DFT results

Al(CH₂CHCH₂)I₂ adsorbed on the Al-terminated NiAl(100) surface by detailed balance with unit sticking on rev-vdW-DF2 (remark: this method missed its lab check on binding energies) -> lg(k_des/s⁻¹) at T = 200 °C -20.2, lg(k_des/s⁻¹) at T = 300 °C -13.3, lg(k_des/s⁻¹) at T = 400 °C -8.4